Simulation summary

Ti₈CN₃ (space group #12) by r²SCAN → net magnetization 0.19 Bohr magnetons per atom
V₂NiPd₉ (space group #123) by r²SCAN → net magnetization 0.00 Bohr magnetons per atom
Fe₃Rh₂ (space group #12) by r²SCAN → net magnetization 2.21 Bohr magnetons per atom [lab value: Fe0.6Rh0.4 (alloy): saturation moment per atom 2.26 μB (0 K)]
Co₂CrAl (space group #123) by r²SCAN → net magnetization 0.80 Bohr magnetons per atom [lab value: Co2CrAl (Fm-3m): saturation moment per atom 0.388 μB (at 4.2 or 5 K)]
Cu₂ZnO₄ (space group #156) by r²SCAN → net magnetization 0.19 Bohr magnetons per atom
Na₂NpO₂Cl₄ (space group #12) by r²SCAN → net magnetization 0.11 Bohr magnetons per atom
Na3HfV2Se6 (space group C2/m) by r²SCAN → net magnetization 0.00 Bohr magnetons per atom
VOF (space group P2/m) by r²SCAN+U → net magnetization 0.67 Bohr magnetons per atom
Y₂C (space group #194) by r²SCAN → net magnetization 0.11 Bohr magnetons per atom
SrCoGe₃ (space group #65) by r²SCAN → net magnetization 0.00 Bohr magnetons per atom
KPuSnCl6 (space group P42nm) by r²SCAN+U → net magnetization 0.56 Bohr magnetons per atom
Ag₂GeO₄ (space group #70) by r²SCAN → net magnetization 0.00 Bohr magnetons per atom
Tl2Pu2Br7 (space group Cmmm) by r²SCAN+U → net magnetization 1.00 Bohr magnetons per atom
RbLiVCl6 (space group P312) by r²SCAN+U+rVV10 → net magnetization 0.11 Bohr magnetons per atom
SrIrF₆ (space group #225) by r²SCAN → net magnetization 0.12 Bohr magnetons per atom
TiCrSb (space group #62) by r²SCAN → net magnetization 0.00 Bohr magnetons per atom